First-principles data

| Formula | Symmetry | Theory | C44 [GPa] | Isotropic Poisson ratio (VRH) | Polycrystalline longitudinal sound velocity [km s⁻¹] | Polycrystalline transverse sound velocity [km s⁻¹] | Elastic Debye temperature θ_D [K] |
|---|---|---|---|---|---|---|---|
| Ta3Nb2WC6 | P3m1, #156 | PET-OMat-S (machine-learned potential) | 211.2 | 0.270 | 6.689 | 3.752 | 556.2 |